Simulation summary

formula  symmetry  system  functional  remark  surface energy [J/m2]
Cd3Hg2S3Se2  C2  (100) surface, 14.1 Å film  PBEsol  -  0.54
FeHfScMg  P4mm, no. 99  (1 1 0)-oriented surface, film thickness 6.5 Å  r2SCAN+rVV10  -  1.64
SnAgCsCl6  P312, no. 149  (11-20)-oriented surface, film thickness 10.2 Å  LDA  doubtful: it includes the strain energy of another functional's geometry  0.32
CuKH2  C2/m, no. 12  (1 1 0)-oriented surface, film thickness 16.6 Å  PBEsol  -  0.46
Al5PdY3  P-62m, no. 189  (10-10)-oriented surface, film thickness 18.1 Å  MACE-MPA-0 (machine-learned potential)  -  1.25
Al8Mo2W  C2/m, no. 12  (1 0 0)-oriented surface, film thickness 9.0 Å  r2SCAN+SOC  doubtful: it includes the strain energy of another functional's geometry  2.44
Pt5Fe4  I4/mmm, no. 139  (1 1 0)-oriented surface, film thickness 11.4 Å  r²SCAN  -  2.31
ZnAu2Y3  P4/mmm, no. 123  (1 1 0)-oriented surface, film thickness 10.1 Å  HSE06  doubtful: it includes the strain energy of another functional's geometry  1.06